formula; symmetry; method; ΔHf [eV per atom]
LiTh2Te3; No. 164; r2SCAN+rVV10; -1.27